crystal & case & theory & remark & Arrhenius activation energy for reaction from the adsorbed state (250 °C) [eV] & log10 of the rate constant from the adsorbed state in s⁻¹ at 250 °C & log10 γ (γ = reaction probability per collision) at 250 °C \\
\hline
bare Ru(0001) & reaction Ru(dmbd)(CO)3 → C9H9O3Ru* + H* (by C-H scission; Ru(dmbd)(CO)3 = tricarbonyl(2,3-dimethylbutadiene)ruthenium) at a full inhibitor layer of 3-hexyne (bound by hexyne → C6H9* + ½ H2; 3.2 per nm²), less one molecule per cell,, 1.57 nm² cell, gas at 10 Pa & transition-state theory on rev-vdW-DF2//r2SCAN+rVV10 & not checked against measurements; with estimated vibrations & 1.37 & -1.5 & -16.6 \\